DFT results

DD-PBE0 on HSE06 geometries predicts that B on Al's site next to interstitial N in wurtzite AlN (P63mc) (charge +1, spin 1, about Cs symmetry, nucleus: Al with 4 N at 1.84 to 1.89 Å, 2.66 Å from the atom with the most spin, mean of 2 alike) (remark: the ground state is unsure; the isotropic part lacks core polarization) has a ²⁷Al Fermi contact coupling A_iso of 25.4 MHz and a ²⁷Al dipolar hyperfine coupling b (A∥ = a_iso + 2b) of 4.37 MHz. PBEsol on HSE06 geometries predicts that the Zn_Al–F_O complex in α-aluminium oxide (R-3c, rhombohedral) (charge +1, spin 1/2, about C1 symmetry, nucleus: Al with 6 O at 1.83 to 1.99 Å, 1.91 Å from the atom with the most spin) (remark: the isotropic part lacks core polarization) has a ²⁷Al Fermi contact coupling A_iso of -14.5 MHz and a ²⁷Al dipolar hyperfine coupling b (A∥ = a_iso + 2b) of 0.52 MHz.